DFT results

## C4H8N3O3P in P21
HSE06 results
theoretical bandgap energy: 3.49 eV

## Ba5(BO3)3(CN) in C2221
r2SCAN shifted to the HSE06 gap results
direct-transition absorption onset at α = 1 × 10⁴ cm⁻¹: 5.22 eV
theoretical onset energy in excess of the band gap E_g: 0.15 eV
direct-transition absorption onset at α = 10 × 10⁴ cm⁻¹: 7.21 eV
direct-transition absorption coefficient α(589 nm): 0.00 per μm
photovoltaic efficiency limit of a 0.5 μm film from direct optical transitions: 0.0 %